| formula | case | theory | mean C–Si distance over 3 neighbors of the defect C atom in a 64-site cell with one k-point [Å] |
|---|---|---|---|
| Si | complex formed by substitutional Te and substitutional C, charge state +1, C_3v symmetry | HSE06 at r²SCAN's lattice | 1.926 |